Calculated properties

ωB97M-V//ωB97X-D3(BJ) gives electron ionization of gaseous CF3CH2OCF2CHF2 with neutral loss of CHF2CF2OCH2 to leave CF3⁺ and 2 free electrons (parent molecule: 1,1,2,2-tetrafluoroethyl 2,2,2-trifluoroethyl ether) a 0 K thermochemical limit for the reaction of 13.05 eV.
CCSD(T)//ωB97X-D3(BJ) gives the polar dissociation of an isolated CI3 molecule to CI2⁺ and I⁻ by electron impact (remark: not checked against measurements) a 0 K thermochemical limit for the reaction of 7.02 eV.
B2GP-PLYP-D3(BJ)//ωB97X-D3(BJ) predicts that the gas-phase dissociative ionization e⁻ + AsCl2(OEt) → AsCl2 + OEt⁺ (rearranged) + 2 e⁻ (remark: not checked against measurements) has a 0 K thermochemical limit for the reaction of 9.52 eV.
PBE0-D3(BJ)//ωB97X-D3(BJ) gives dissociative electron attachment to gas-phase CrO2(OH)2 forming OH⁻ and CrO2(OH) (remark: not checked against measurements; the double hybrid and the other functionals disagree) a 0 K thermochemical limit for the reaction of 1.71 eV.
r2SCAN-D4//ωB97X-D3(BJ) predicts that dissociative electron attachment to gas-phase LuOCl yielding LuCl⁻ + O (remark: not checked against measurements) has a 0 K thermochemical limit for the reaction of 5.57 eV.
CCSD(T)//ωB97X-D3(BJ) predicts that dissociative ionization of gaseous CoCl(CO)2 to CoCl(CO)⁺ + CO + 2e⁻ by electron impact (remark: not checked against measurements; a large triples correction) has a 0 K thermochemical limit for the reaction of 9.85 eV.
B2GP-PLYP-D3(BJ)//ωB97X-D3(BJ) predicts that the gas-phase dissociative electron attachment e⁻ + SnMe2F2 → SnMe2F + F⁻ (remark: not checked against measurements) has a 0 K thermochemical limit for the reaction of 1.81 eV.
ωB97M-V//ωB97X-D3(BJ) gives the gas-phase dissociative ionization e⁻ + AlF3(NHMe2) → AlF2(NHMe2) + F⁺ + 2 e⁻ (remark: not checked against measurements) a 0 K thermochemical limit for the reaction of 24.69 eV.
CCSD(T)//ωB97X-D3(BJ) predicts that the gas-phase ion-pair formation e⁻ + GaMeF → GaF⁺ + CH3⁻ + e⁻ (remark: not checked against measurements) has a 0 K thermochemical limit for the reaction of 11.24 eV.
PBE0-D3(BJ)//ωB97X-D3(BJ) gives the Co(CO)3 + Cl⁻ channel of DEA to gaseous CoCl(CO)3 (remark: not checked against measurements; a ground state's spin is unsure) a 0 K thermochemical limit for the reaction of -0.05 eV.
PBE0-D3(BJ)//ωB97X-D3(BJ) gives the gas-phase dissociative ionization e⁻ + AlMe(NiPr2) → AlMe + NiPr2⁺ (rearranged) + 2 e⁻ (remark: not checked against measurements) a 0 K thermochemical limit for the reaction of 7.50 eV.
B2GP-PLYP-D3(BJ)//ωB97X-D3(BJ) gives the gas-phase dissociative ionization e⁻ + SnMe3I → SnMe2I + CH3⁺ + 2 e⁻ (remark: not checked against measurements) a 0 K thermochemical limit for the reaction of 12.60 eV.
PBE0-D3(BJ)//ωB97X-D3(BJ) predicts that the gas-phase dissociative ionization e⁻ + ZrCpF3 → ZrCpF2⁺ + F + 2 e⁻ (remark: not checked against measurements) has a 0 K thermochemical limit for the reaction of 13.06 eV.
r2SCAN-D4//ωB97X-D3(BJ) gives the gas-phase dissociative electron attachment e⁻ + WO(NH2)2 → WO(NH2) + NH2⁻ (remark: not checked against measurements) a 0 K thermochemical limit for the reaction of 3.89 eV.
r2SCAN-D4//ωB97X-D3(BJ) predicts that the gas-phase dissociative ionization e⁻ + AlHMeCl → AlHCl⁺ + CH3 + 2 e⁻ (remark: not checked against measurements) has a 0 K thermochemical limit for the reaction of 10.83 eV.
r2SCAN-D4//ωB97X-D3(BJ) predicts that the gas-phase ion-pair formation e⁻ + SiCl(NMe2)2 → SiCl(NMe2)⁺ + NMe2⁻ + e⁻ (remark: not checked against measurements) has a 0 K thermochemical limit for the reaction of 9.88 eV.
ωB97M-V//ωB97X-D3(BJ) predicts that the gas-phase dissociative electron attachment e⁻ + TiEt → Ti⁻ + C2H5 (remark: not checked against measurements) has a 0 K thermochemical limit for the reaction of 1.75 eV.
CCSD(T)//ωB97X-D3(BJ) predicts that the gas-phase ion-pair formation e⁻ + SiMe2(OSiH3) → SiMe2⁺ + SiH3O⁻ + e⁻ (remark: not checked against measurements) has a 0 K thermochemical limit for the reaction of 9.17 eV.
B2GP-PLYP-D3(BJ)//ωB97X-D3(BJ) gives the reaction SiH3(NC4H8)(g) + e⁻ → SiH3⁻(g) + NC4H8(g) (ligand: pyrrolidino) (remark: not checked against measurements) a 0 K thermochemical limit for the reaction of 2.53 eV.
ωB97M-V//ωB97X-D3(BJ) predicts that the polar dissociation of an isolated GeO(OH) molecule to Ge(OH)⁺ and O⁻ by electron impact (remark: not checked against measurements) has a 0 K thermochemical limit for the reaction of 9.34 eV.
CCSD(T)//ωB97X-D3(BJ) gives the gas-phase EI fragmentation pathway CHI2 + e⁻ → CHI + I⁺ + 2e⁻ (remark: not checked against measurements; a ground state's spin is unsure; spin-contaminated) a 0 K thermochemical limit for the reaction of 12.68 eV.
r2SCAN-D4//ωB97X-D3(BJ) predicts that the gas-phase dissociative electron attachment e⁻ + Mn(allyl)2 → Mn(allyl) + allyl⁻ (remark: not checked against measurements; a ground state's spin is unsure) has a 0 K thermochemical limit for the reaction of 1.91 eV.
PBE0-D3(BJ)//ωB97X-D3(BJ) predicts that the gas-phase dissociative ionization e⁻ + CF2I → CF2 + I⁺ + 2 e⁻ (remark: not checked against measurements) has a 0 K thermochemical limit for the reaction of 11.46 eV.
PBE0-D3(BJ)//ωB97X-D3(BJ) predicts that the gas-phase ion-pair formation e⁻ + GaMe2(hfac) → GaMe(hfac)⁺ + CH3⁻ + e⁻ (hfac: hexafluoroacetylacetonato) (remark: not checked against measurements) has a 0 K thermochemical limit for the reaction of 9.67 eV.
CCSD(T)//ωB97X-D3(BJ) gives the gas-phase dissociative electron attachment e⁻ + SF5 → SF4⁻ + F (remark: not checked against measurements) a 0 K thermochemical limit for the reaction of 0.14 eV.
B2GP-PLYP-D3(BJ)//ωB97X-D3(BJ) gives the gas-phase dissociative ionization e⁻ + Al(iPr)3 → Al(iPr)2⁺ + iPr + 2 e⁻ (remark: not checked against measurements) a 0 K thermochemical limit for the reaction of 8.85 eV.
B2GP-PLYP-D3(BJ)//ωB97X-D3(BJ) gives the reaction GaCl(NH2)2(g) + e⁻ → GaCl(NH2)⁻(g) + NH2(g) (remark: not checked against measurements) a 0 K thermochemical limit for the reaction of 1.51 eV.
CCSD(T)//ωB97X-D3(BJ) predicts that the gas-phase ion-pair formation e⁻ + dmae → (CH3)2NCH2CHO⁺ + H⁻ + e⁻ (parent molecule: 2-dimethylaminoethoxyl radical) (remark: not checked against measurements) has a 0 K thermochemical limit for the reaction of 7.92 eV.
r2SCAN-D4//ωB97X-D3(BJ) gives dissociative electron attachment to gas-phase IrF3(NH2) forming NH2⁻ and IrF3 (remark: not checked against measurements) a 0 K thermochemical limit for the reaction of 2.83 eV.
PBE0-D3(BJ)//ωB97X-D3(BJ) gives the gas-phase EI fragmentation pathway CHF2CF2CHF2 + e⁻ → CHF2CF2CF2 + H⁺ + 2e⁻ (parent molecule: 1,1,2,2,3,3-hexafluoropropane) a 0 K thermochemical limit for the reaction of 17.78 eV.
CCSD(T)//ωB97X-D3(BJ) predicts that the gas-phase dissociative electron attachment e⁻ + Ti(NH2)(NMe2) → Ti(NH2) + NMe2⁻ (remark: not checked against measurements; a structure keeps a stray imaginary mode) has a 0 K thermochemical limit for the reaction of 3.30 eV.
r2SCAN-D4//ωB97X-D3(BJ) gives dissociative ionization of gas-phase TeOF by electron impact to give TeF⁺ + O + 2e⁻ (remark: not checked against measurements) a 0 K thermochemical limit for the reaction of 13.25 eV.